First-principles data

alpha-quartz silicon dioxide, hafnium-zirconium pair (HfSi–ZrSi), energetically preferred configuration in each charge state by DFT (r2SCAN) (remark: the pair may not be bound; depends on the cell's size; one charge would lose its carrier to a band; not checked against measurements) -> rate of change with pressure of ET − EV for the (+1/0) level 128 meV/GPa, pressure coefficient of the (+1/0) transition level relative to the conduction band, as depth below the CBM -35 meV/GPa
reaction Rh(CH2CHCHCH2)(Cp)* → Rh(Cp)* + CH2CHCHCH2* on Rh(100) by r2SCAN+rVV10//rev-vdW-DF2 (remark: the same calculation in rev-vdW-DF2 missed its lab check; it probably has a faster way to split) -> TS energy vs. gas-phase reactant -3.95 eV
orthorhombic Hf0.5Zr0.5O2(100) on amorphous Al2O3, Al atom (bonded to 5 O at 1.79 to 1.86 Å; 2.4 Å from the defect's centre; 0.8 Å into the amorphous Al2O3 from the interface) at an O vacancy (charge +2; at the interface) in a stack by HSE06 ΔSCF (remark: atoms' shifts narrowly missed their lab check; one small model of the interface; the alloy is an ordered stand-in; the frozen core made Al's shifts 12% off in test molecules) -> core-level shift (CLS) of Al 2p from its mean binding energy inside the pristine (defect-free) amorphous Al₂O₃ 0.04 eV
reaction Ru(CH2CHCHCH2)(PhEt)* → Ru(cyclo[C(CHCH3)CHCHCHCHCH])(CH2CHCHCH2)* + H* on Ru(0001) precovered with 10.1 H per nm², 1.59 nm² cell, PhEt: ethylbenzene by RPBE//rev-vdW-DF2 (remark: an adsorbate's ring lies on the surface, and has nearly left its metal; the search may have missed a lower arrangement of the layer) -> Ea from the adsorbed reactant 0.73 eV
Nb at the coincidence interface between Mo(110) and bilayer graphene, substituting for Mo 1.1 Å from the interface plane, one solute atom per 1.12 nm², matched at 16:22 surface cells, rotated by 6.2°, graphene strained by -0.1% and -2.6% by r2SCAN+rVV10 (remark: not checked against measurements; an idealized interface, with no sites tried inside the graphene) -> segregation energy relative to a substitutional site in bulk Mo (negative = favorable segregation) -0.37 eV
P substituting for Ni at the coincidence interface of Si-terminated NiSi₂(111) with Ta-terminated WC-type TaN(0001), interfacial solute density of one atom per 0.88 nm², 7:12 surface cells in coincidence at 10.9°, TaN side strained by -1% and -1% by DFT (r2SCAN) (remark: not checked against measurements; an idealized interface, with no sites tried inside the TaN; the solute relaxes over 1 Å off that site) -> min E_seg vs. substitutional solute in bulk NiSi₂ (E_seg < 0: segregation favored) -1.58 eV
SiH₃N(CH₃)₂_ad → N(CH₃)₂_ad + SiH₃_ad on Ta-precovered TaSi₂(10-12) (Si-term., 17.7 Ta_ad/nm²), slab area 1.53 × 10⁻¹⁴ cm² per cell by harmonic transition-state theory on RPBE//rev-vdW-DF2 (remark: an adsorbed state may be short-lived; it may split as it lands; the layer has a lower arrangement that the search missed; may be too fast, as any rise to the separated fragments isn't counted; further bonds break past the saddle) -> log10 of the forward rate coefficient in s⁻¹ at 200 °C 10.9, log10 of the forward rate coefficient in s⁻¹ at 300 °C 11.4, log10 of the forward rate coefficient in s⁻¹ at 400 °C 11.7
reaction Co(iPr-amd)2* → Co(CH3CH(CH3)NC(CH2)NCH(CH3)CH3)(iPr-amd)* + H* on Si-terminated CoSi2(111) precovered with 2.0 N(CH3)2 per nm², 1.49 nm² cell, iPr-amd: N,N'-diisopropylacetamidinate by RPBE//rev-vdW-DF2 (remark: may be bound too weakly, as this method favours another spin) -> TS energy vs. gas-phase reactant 3.03 eV
gallium zinc oxide (amorphous, 2 Ga per 1 Zn), O atom (neighbours Ga at 1.77 Å (which has 4 O), Ga at 1.85 Å (3 O), Zn at 2.20 Å (5 O); 3.14 Å from the defect) at an O vacancy (charge 0; the missing O was bonded to 2 Ga and 2 Zn; nearest metals Ga at 1.6 Å, Ga at 1.8 Å, Zn at 2.5 Å, Zn at 2.6 Å and Zn at 2.8 Å) by HSE06 on r2SCAN geometries (remark: such values missed their lab check; a learned potential made the glass) -> oxygen-17 quadrupolar coupling C_Q -5.94 MHz, quadrupolar asymmetry parameter ηQ 0.43
Ti2N in P42/mnm, Br trapped at a vacancy of N, Br next to 6 Ti, including the vacancy's formation, Br taken from HBr with release of H2, removed N referred to the pure element by DFT (r2SCAN) (remark: not checked against measurements) -> E_sol (no ZPE) 7.07 eV, zero-point-corrected energy of solution ΔE_sol 7.09 eV
Nb-for-W substitution in amorphous WSi₂, mean across local environments, one per site by DFT (r2SCAN) (remark: not checked against measurements; a learned potential made the glass; sites were chosen for an easy hop of the host's atom) -> binding energy to a neighboring W vacancy (positive = attractive) -0.08 eV, Em (hop into adjacent W vacancy) 1.63 eV, activation energy offset from tungsten self-diffusion by vacancy hopping (migration energy difference minus vacancy binding energy) -0.64 eV
clean (110) surface of InP, Ti atom (in C6H18N3Ti; bonded to 3 N, and to P of the surface) of the adsorbed product of the step Ti(NMe2)4 → Ti(NMe2)3* + NMe2*, areal coverage of 0.68 per square nanometer by r2SCAN on r2SCAN+rVV10 geometries (remark: the product may have lower forms) -> ground-state Bader charge of Ti 1.91 e
Te-doped GaSb (F-43m, 5.5×10²⁰ cm⁻³, 3.12% of Sb sites substituted), periodic doping, neutral charge state, lattice vectors held at pristine r2SCAN+rVV10 values, SOC off by TASK on r2SCAN geometries (remark: not checked against measurements; the sampled k-points may miss some valleys) -> penetration of the Fermi level into the conduction band 0.532 eV
clean monoclinic HfO₂(001) surface, surface Hf atom (bonded to 5 O, and to F of the adsorbate; 0.9 Å below the adsorbate-free surface's top heavy atom; Hf-O 2.01 to 2.19 Å, Hf-adsorbate F 2.12 Å) beside reacted hexafluorobutadiene (split into C4F4 (on Hf and O) and 2 × F (on Hf)), areal coverage of 0.95 per square nanometer by r2SCAN ΔSCF on r2SCAN+rVV10 geometries (remark: its lab check passed, but had no case like this; the surface is metastable, as it has a lower form; its calibration, in a metal, may not carry over; other products may be lower; less sure for a transition metal in a compound) -> EB(Hf 4f7/2) (adsorbate-free surface E_vac = 0, calibrated to one experimental line) 21.80 eV
TiN(111), with a full layer of NH in the places of the next N, Cl atom (bonded to Ti of the surface; accepting an H bond from N; one of 2 alike) of reacted Cl2 (split into 2 × Cl (on Ti)), coverage 1.08 per nm² by r2SCAN ΔSCF on r2SCAN+rVV10 geometries (remark: its lab check passed, but had no case like this; an idealized termination; other products may be lower) -> BE(Cl 2p3/2) relative to the Fermi edge with single-line experimental calibration 198.05 eV
(001)-oriented monoclinic HfO₂ on amorphous SiO₂, O atom (bonded to 1 H at 0.97 Å and 2 Hf at 2.00 to 2.30 Å; bonded to the added H; 0.2 Å into the monoclinic HfO2 from the interface) at interstitial H (charge +1; 0.5 Å into the amorphous SiO2 from the interface) in a stack by r2SCAN ΔSCF on HSE06 geometries (remark: atoms' shifts narrowly missed their lab check; one small model of the interface) -> O 1s CLS vs. the same atom with the defect absent 2.88 eV
F/H-terminated GaN(10-10) (one F per surface Ga, one H per surface N), etch step *Ga + *NH + HF(g) + H2O(g) → *Ga-F + *NH-H + H2O(g) (HF splitting its H-F bond over Ga and NH, with H2O as the proton's relay), simulation box with 0.99 nm² in-plane area by r2SCAN+rVV10 -> pre-reaction highest occupied energy level of the slab with respect to vacuum -8.09 eV, lowest unoccupied orbital energy of the initial slab on the absolute vacuum scale -5.20 eV
wurtzite aluminium nitride, boron-germanium pair (BAl–GeAl), charge 0, spin 1/2, about C1 symmetry, nucleus: Ge with 4 N at 1.95 to 2.08 Å, part of the defect and with the most spin by r2SCAN on HSE06 geometries (remark: this charge is never the stable one) -> ⁷³Ge NQCC (eQV_zz/h) 25.2 MHz, net unpaired spin inside the atomic Voronoi polyhedron 0.288 electrons
TiC in Fm-3m, In migration by the interstitial mechanism by DFT (r2SCAN) -> net Bader charge of the In atom in the transition state 0.78 e, magnetic moment of In at the transition state 0 Bohr magnetons, transition-state relaxation volume 29.9 Å³, minimum In-C distance at the transition state 1.95 Å, minimum In-Ti distance at the transition state 2.24 Å
cubic molybdenum in Im-3m, defect pair of tungsten and off-center fluorine, each replacing one molybdenum atom,, separated by 4.29 Å, their lattice sites by 5.23 Å, 1 host atom adjacent to both, 5 Mo around F, 108-site supercell by DFT (r2SCAN) -> closest F-Mo contact 2.18 Å, F off-site displacement 1.05 Å
bare Au(111) surface, surface Au atom (bonded to 9 Au, and to Si of the adsorbate; 0.1 Å above the adsorbate-free surface's top heavy atom) beside the adsorbed product of the step SiH4 → SiH3* + H*, areal coverage of 0.86 per square nanometer by r2SCAN ΔSCF on r2SCAN+rVV10 geometries (remark: its lab check passed, but had no case like this; the real surface's full reconstruction is left out; the product may have lower forms) -> BE(Au 4f7/2) relative to the Fermi edge with single-line experimental calibration 84.23 eV, Au 4f7/2 BE shift from the substrate signal 0.29 eV, initial-state contribution to the Au 4f7/2 core-level shift relative to the substrate peak 0.47 eV, relaxation contribution to the Au 4f7/2 chemical shift with respect to the substrate peak -0.18 eV
RuAl (CsCl-type) Σ9[1-10](221) STGB with Ni on Al sites, number of solute atoms per unit GB area = 1.25 nm⁻² by DFT (r2SCAN) (remark: not checked against measurements) -> minimum E_seg with respect to an equivalent bulk RuAl site (negative if bound) -0.20 eV
gas-phase ligand exchange between TaF₅ and GeH₄ to form TaHF₄ and GeH₃F by r2SCAN-D4//ωB97X-D3(BJ) (remark: not checked against measurements; the saddle lies below the separated products) -> activation enthalpy ΔH‡ at 298 K for the singlet pathway from isolated reactants 94.8 kJ mol⁻¹
bixbyite indium sesquioxide, titanium-oxygen pair (Ti_In–Oᵢ), charge +2, spin 1/2, on the In site with 6 O at a mean 2.19 Å, about C1 symmetry, nucleus: In with 6 O at 2.09 to 2.27 Å, 2.27 Å from the atom with the most spin by PBEsol on HSE06 geometries -> indium-115 quadrupole coupling constant eQV_zz/h 238 MHz, net unpaired spin inside the atomic Voronoi polyhedron -0.002 electrons